According to rev-vdW-DF2, the F-transfer step from adsorbed SiHF to the Ir(211) surface, SiHF* → SiH* + F* (remark: this method missed its lab check) has an ETS − EIS, with the adsorbed reactant as initial state of 1.03 eV.
According to RPBE//rev-vdW-DF2, the surface reaction cyclo[CH(O)CH2CH2CHCHCH](ads) → chd(ads) + O(ads) on Ru(0001) (chd: 1,3-cyclohexadiene) has an ETS − EIS, with the adsorbed reactant as initial state of 0.65 eV.
According to RPBE//rev-vdW-DF2, the dissociation of Mo((CH3)3CN)(NH)* into Mo(NH)* and (CH3)3CN* on Mo/N-terminated β-Mo2N(001) (remark: the program warned about an electronic state; only an estimate, as no saddle converged) has an ETS − EIS, with the adsorbed reactant as initial state of 1.66 eV.
At the r2SCAN+rVV10//rev-vdW-DF2 level, NH3* dissociation into NH2* and H* on the Si-terminated C49-TiSi2(021) surface (a < c < b) (remark: the same calculation in rev-vdW-DF2 missed its lab check) shows an ETS − EIS, with the adsorbed reactant as initial state of 0.53 eV and a transition-state energy relative to the gas-phase reactant of -0.28 eV.
According to optB88-vdW//rev-vdW-DF2, the H-transfer step from adsorbed SiHF3 to the Rh(211) surface, SiHF3* → SiF3* + H* (remark: the same calculation in rev-vdW-DF2 missed its lab check; the path may rise further; it probably has a faster way to split; only an estimate, as no saddle converged) has an ETS − EIS, with the adsorbed reactant as initial state of 0.03 eV and a transition-state energy relative to the gas-phase reactant of -0.27 eV.
According to r2SCAN+rVV10//rev-vdW-DF2, the reaction SiCH3* → CH3* + Si* on Mo(110) precovered with 12.5 C per nm² (1.12 nm² cell) (remark: the same calculation in rev-vdW-DF2 missed its lab check on clean surfaces' barriers; the surface itself rearranges; the layer rearranges into a lower form than its reference; the layer has a lower arrangement that the search missed; the barrier may be too high, as the path starts above the reactants' lowest state; counts from the reactant's rearranged layer; the top may be too high, as its layer is in a higher form than the reactant's; may include a further rebuilding of the surface; the barrier may be too low, as DFT didn't follow the whole path) has an ETS − EIS, with the adsorbed reactant as initial state of 1.85 eV.
At the r2SCAN+rVV10//rev-vdW-DF2 level, the reaction CuO(Cp)* → Cu(Cp)* + O* on Cu(111) (remark: the same calculation in rev-vdW-DF2 missed its lab check; the saddle has no imaginary mode on a rigid slab) shows an ETS − EIS, with the adsorbed reactant as initial state of 0.34 eV.
According to optB88-vdW//rev-vdW-DF2, scission of surface-bound CCCHCO into surface-bound CHCC and CO on Co(0001) (remark: the same calculation in rev-vdW-DF2 missed its lab check) has an ETS − EIS, with the adsorbed reactant as initial state of 0.53 eV.
At the RPBE//rev-vdW-DF2 level, the reaction CH3O* → CH3* + O* on Ni/Si-terminated NiSi(010) (axes b < a < c) shows an ETS − EIS, with the adsorbed reactant as initial state of 1.37 eV.
According to optB88-vdW//rev-vdW-DF2, the elementary step AlClF2* + * → AlF2* + Cl* on RuAl(100) with Al termination (remark: the same calculation in rev-vdW-DF2 missed its lab check) has an ETS − EIS, with the adsorbed reactant as initial state of 0.82 eV and a transition-state energy relative to the gas-phase reactant of -2.03 eV.
According to rev-vdW-DF2, the reaction (CH3)3CN* → CH3C(CH2)(CH3)N* + H* on W(110) (remark: this method missed its lab check) has an ETS − EIS, with the adsorbed reactant as initial state of 0.85 eV.
At the rev-vdW-DF2 level, the reaction Al(Me-amd)(C2H5)2* → Al(Me-amd)(C2H5)* + C2H5* on Al/Co-terminated CoAl(110) (Me-amd: N,N'-dimethylacetamidinate) (remark: this method missed its lab check) shows an ETS − EIS, with the adsorbed reactant as initial state of 0.23 eV and a transition-state energy relative to the gas-phase reactant of -1.69 eV.
According to rev-vdW-DF2, HCN* ⟶ CH* + N* at the Al-terminated (110) facet of γ-phase TiAl (remark: this method missed its lab check) has an ETS − EIS, with the adsorbed reactant as initial state of 0.60 eV and a transition-state energy relative to the gas-phase reactant of -1.94 eV.
At the rev-vdW-DF2 level, the reaction Ni(EtCp)* → Ni(cyclo[C(CHCH3)CHCHCHCH])* + H* on Ni(111) (remark: this method missed its lab check) shows an ETS − EIS, with the adsorbed reactant as initial state of 0.76 eV.
According to RPBE//rev-vdW-DF2, Si2* dissociation into 2 Si* on the Al/Ni-terminated NiAl(110) surface (remark: the saddle has no imaginary mode on a rigid slab; the top lies below the separated reactants or products) has an ETS − EIS, with the adsorbed reactant as initial state of 0.32 eV.
At the RPBE//rev-vdW-DF2 level, the reaction BC* → B* + C* on Si-terminated tetragonal WSi2(112) (remark: the surface itself rearranges) shows an ETS − EIS, with the adsorbed reactant as initial state of 1.83 eV.
At the rev-vdW-DF2 level, the reaction Hf(NH2)Cl3* → Hf(HCl)(NH)Cl2* on Hf/N-terminated HfN(100) (remark: this method missed its lab check; the program warned about an electronic state) shows an ETS − EIS, with the adsorbed reactant as initial state of 3.02 eV.
At the optB88-vdW//rev-vdW-DF2 level, the elementary step IrCl(CO)3* → IrCl(CO)2* + CO* on Si-terminated IrSi(011) (b < a < c setting) (remark: the same calculation in rev-vdW-DF2 missed its lab check; it probably has a faster way to split) shows an ETS − EIS, with the adsorbed reactant as initial state of 0.06 eV and a transition-state energy relative to the gas-phase reactant of -2.82 eV.
According to RPBE//rev-vdW-DF2, breakdown of CH2NCH already adsorbed on Al-terminated θ-CuAl2(001) into co-products CH2N* and CH* has an ETS − EIS, with the adsorbed reactant as initial state of 1.50 eV.
According to r2SCAN+rVV10//rev-vdW-DF2, the elementary step CH3OH* + * → CH3O* + H* on Al3Ti(110) with Al termination (remark: the same calculation in rev-vdW-DF2 missed its lab check) has an ETS − EIS, with the adsorbed reactant as initial state of 0.61 eV and a transition-state energy relative to the gas-phase reactant of -0.16 eV.
At the r2SCAN+rVV10//rev-vdW-DF2 level, the reaction Ru(tmm)(CO)* → Ru(CO)* + tmm* on Ru/Si-terminated CsCl-type RuSi(110) (tmm: trimethylenemethane) (remark: the same calculation in rev-vdW-DF2 missed its lab check; the barrier may be too low, as DFT didn't follow the whole path; DFT didn't follow the whole path) shows an ETS − EIS, with the adsorbed reactant as initial state of 1.93 eV.
At the optB88-vdW//rev-vdW-DF2 level, the reaction CH3CNCH3* → CH3CNCH2* + H* on Al/Ir-terminated IrAl(110) (remark: the same calculation in rev-vdW-DF2 missed its lab check; a stray imaginary mode, so a lower structure may lie near) shows an ETS − EIS, with the adsorbed reactant as initial state of 1.14 eV.
At the RPBE//rev-vdW-DF2 level, the reaction cyclo[C(CH)CHCHCHCH]* → cyclo[CCHCHCHCH]* + CH* on Ni-terminated δ-Ni2Si(100) (axes b < a < c) shows an ETS − EIS, with the adsorbed reactant as initial state of 2.08 eV.
According to rev-vdW-DF2, the reaction NbCp2* → Nb(Cp)* + (Cp)* on Si-terminated NbSi2(10-12) (remark: this method missed its lab check) has an ETS − EIS, with the adsorbed reactant as initial state of 0.17 eV.